Within RPBE//rev-vdW-DF2, SiH₃SiH₂ adsorbate on Ru(0001) predosed with 1.3 hfac per square nanometre (1.59 nm² cell, hfac: hexafluoroacetylacetonate) (remark: the same calculation in rev-vdW-DF2 missed its lab check on clean surfaces; a bond is so stretched that an adsorbate may be little more than its pieces; an adsorbed state may be short-lived) is found to have a formation energy relative to SiH₄(g) and H₂(g) of -3.35 eV. C on Si's site near the interface of SiO2 on the polar faces of 4H-SiC (model 3) (5.1 Å into the amorphous SiO2 from interface 1, the Si face, (0001), of 4H-SiC against SiO2, at a site bonded to 4 O, Fermi level at the VBM of 4H-SiC, against graphite and Si) was studied in HSE06 hybrid DFT (remark: one site in one model; not checked against measurements), where its ΔEf, charge state 0 equals 7.37 eV and its ΔEf, charge state -1 equals 10.81 eV. SiH3SiHSiH3 adsorbed on Si-terminated Mo3Si(110) precovered with 8.9 Si per nm² (1.35 nm² cell) was studied in r2SCAN+rVV10//rev-vdW-DF2 (remark: the same calculation in rev-vdW-DF2 missed its lab check on clean surfaces), where its formation energy relative to SiH₄(g) and H₂(g) equals -1.09 eV. Within rev-vdW-DF2, CHCHC adsorbed on Al/Cu-terminated θ-CuAl2(101) (remark: this method missed its lab check) is found to have a formation energy relative to CH₄(g) and H₂(g) of 4.08 eV. CH₂C(CH₂)NH₂ on (010)-oriented NiSi with a mixed Ni/Si terminating layer (crystal axes chosen so that b < a < c) was studied in optB88-vdW//rev-vdW-DF2 (remark: the same calculation in rev-vdW-DF2 missed its lab check), where its reaction energy to form it from the gases CH₄, NH₃ and H₂ equals 1.54 eV. Within HISS, an H interstitial near where Si₃N₄ meets the (11̄00) face of GaN (2.2 Å into the GaN from interface 2, bonded to 1 N at charge +1, bonded to 3 Ga at charge -1, Fermi level at the VBM of GaN, against H2 molecules) (remark: one site in one model; not checked against measurements) is found to have a ΔEf, charge state -1 of 5.25 eV. interstitial hydrogen near the interface of a HfO₂ layer on In-terminated InP(001) (4.3 Å into the amorphous HfO2 from interface 1, the upper cation-terminated (001) face of InP against HfO2, bonded to 1 O at charge +1, bonded to 3 Hf at charge -1, Fermi level at the VBM of InP, against H2 molecules) was studied in r2SCAN meta-GGA (remark: one site in one model; its depth differs with its charge; not checked against measurements), where its ΔEf, charge state -1 equals 2.11 eV. H_O in a-InGeO (In:Ge = 5:1) (mean over sites, EF = E_CBM, vs. ½O₂ and ½H₂) was studied in HSE06 hybrid DFT (remark: a learned potential made the glass; not checked against measurements), where its ΔEf (charge +1) equals 2.73 eV. Within HSE06 hybrid DFT, oxygen vacancy in amorphous In–Nb–O (In:Nb = 5:1) (O site with 2 In + 1 Nb neighbours, averaged over 3 sites, EF = CBM, ½O₂ reference) (remark: a learned potential made the glass; not checked against measurements; single trapped electrons weren't searched, and may be lower in hybrids) is found to have a ΔEf (charge +2) of 2.88 eV. Within optB88-vdW//rev-vdW-DF2, the SiHCl₂ adsorbate on the CoSi(100) slab with mixed Co–Si termination and a pre-existing adlayer of 3.4 CH₂CHCH₂ units per nm² (lateral cell area: 1.17 nm²) (remark: the same calculation in rev-vdW-DF2 missed its lab check on clean surfaces; the layer rearranges into a higher form than its reference, and a lower one may exist) is found to have a reaction energy to form it from the gases HCl, SiH₄ and H₂ of -2.46 eV and a change in E_ads with respect to the pristine surface (positive = less strongly bound) of 0.53 eV. O interstitial in 1:3:6 (In:Ga:Zn) amorphous In-Ga-Zn oxide (where, in charge state 0, a peroxide bond joins an O with 1.96 and 1.98 Å bonds to Zn and an O with 2.01 and 2.07 Å bonds to Zn, EF at the conduction band bottom, referenced to half the energy of O₂) was studied in HSE06 (relaxed in HSE06) (remark: a learned potential made the glass; not checked against measurements, and a related check on crystals missed; one site in one model), where its ΔEf (charge -1) equals -0.08 eV. Within r2SCAN meta-GGA, V_As near the Al₂O₃/As-terminated GaAs(001) interface (6.5 Å into the GaAs from interface 1, the upper As-terminated (001) face of GaAs against Al2O3, at a site bonded to 4 Ga, Fermi level at the VBM of GaAs, against grey As) (remark: one site in one model; not checked against measurements) is found to have a ΔEf, charge state +3 of 3.87 eV, a ΔEf, charge state +2 of 3.70 eV, a ΔEf, charge state +1 of 3.16 eV and a ΔEf, charge state 0 of 3.64 eV.